formula, symmetry, method, average Bader charge of Sc [e], average Bader charge of Hf [e], average Bader charge of P [e]
orthorhombic ScHf2P, Cmcm, DFT-r2SCAN, 1.34, 0.35, -2.04